First-principles data

rev-vdW-DF2 run on breakdown of CHC already adsorbed on Al/Co-terminated CoAl(110) into CH* and adsorbed C (remark: not checked against measurements) finished: ΔE_rxn (species adsorbed separately) = -0.08 eV
PBEsol ΔSCF on r2SCAN+rVV10 geometries run on ZrO₂(1̄11) (monoclinic, hydroxylated, bridging OH at 4.5 nm⁻²), C atom (in C3H9NOZr; bonded to 2 H, N and C) of the adsorbed product of the step (O)2Zr(NEtMe)2* + H2O → (O)2Zr(NEtMe)(OH)* + HNEtMe (earlier: Zr(NEtMe)4 binds at O-H and loses NEtMe as HNEtMe, then the grafted group loses NEtMe as HNEtMe to another O-H), at a coverage of 0.75/nm² (remark: its lab check passed, but had no case like this; the product may have lower forms) finished: C 1s binding energy (referenced to the vacuum level of the adsorbate-free surface, calibrated to one measured line) = 290.33 eV